Simulation summary

Compound, System, Functional, Remark, Result
a free-standing (001) film of 4 cation layers cut from polar orthorhombic (Pca21) ZrO2, "polar axis c, with 2 H2O taken up on each face per 27 Å² cell, faces named by its polarization as cut", r2SCAN+rVV10, "not checked against measurements; the film left that phase as it relaxed, and what it became depends on the search", CN_eff (cation layer 1 from the polarization's positive face) 6.7; CN_eff (cation layer 2 from the polarization's positive face) 6.7; CN_eff (cation layer 3 from the polarization's positive face) 6.6; CN_eff (cation layer 4 from the polarization's positive face) 6.7
free-standing (111) slab of monoclinic (P21/c) HfO2 with 5 cation layers, H2O coverage of 3 per 49 Å² on each side, r2SCAN+rVV10, not checked against measurements, "effective co-ordination number of cation layer 1, counting inwards from each face and averaging the two 6.5; effective co-ordination number of cation layer 2, counting inwards from each face and averaging the two 6.7; effective co-ordination number of cation layer 3, counting inwards from each face and averaging the two 6.7"
"freestanding (001)-oriented Hf0.5Zr0.5O2 thin film 6 cation layers thick, cut from the ferroelectric orthorhombic Pca2_1 phase", "polar axis c, Hf and Zr in alternate planes, at +1.5% biaxial strain, bare, faces named by its polarization as cut", r2SCAN+rVV10, "not checked against measurements; the film left that phase as it relaxed, and what it became depends on the search", CN_eff (cation layer 1 from the polarization's positive face) 5.2; CN_eff (cation layer 2 from the polarization's positive face) 6.7; CN_eff (cation layer 3 from the polarization's positive face) 6.7; CN_eff (cation layer 4 from the polarization's positive face) 6.7; CN_eff (cation layer 5 from the polarization's positive face) 6.7; CN_eff (cation layer 6 from the polarization's positive face) 5.2